TON-type SiO2 at 313 K and 5.5 bar / PBE-D3(BJ) / lattice energy relative to the quartz form: 7.45 kJ/mol per T
AlPO$_4$ with the LAU topology at 270 K and 1 bar / PBE-D3(BJ) / lattice energy relative to the quartz form: 11.3 kJ/mol per T